Computed values

Compound & System & Theory & Remark & Result \\
\hline
amorphous Al2O3 between TiN(001) electrodes with 5.2 more O per nm² & O atom (bonded to 3 Al at 1.75 to 1.88 Å; 3.6 Å into the amorphous Al2O3 from the electrode's outer plane) in a stack & DFT-r2SCAN & one small model of the interface; the stack has a lower, rebuilt form & q$_{Bader}$(O) in the ground state -1.70 e; electron gain on the core-hole atom in bands within about 1 eV of the Fermi level 0.00 \\
a free-standing (-111) film of 5 cation layers cut from monoclinic (P21/c) ZrO2 & with 1 × (O replaced by 2 F) on each face per 44 Å² cell & r2SCAN+rVV10 & not checked against measurements & average bond distance of surface fluorine coordinated by 1 cation 2.07 angstrom; mean Bader charge on surface fluorine atoms coordinated to 1 cation -0.78 e; mean bond distance from surface F to its 2 nearest-neighbor cations 2.15 angstrom; Bader partial charge averaged over surface fluorine atoms bridging 2 cations -0.77 e; mean bond distance from surface O to its 3 nearest-neighbor cations 2.14 angstrom; Bader partial charge averaged over surface oxygen atoms bridging 3 cations -1.31 e \\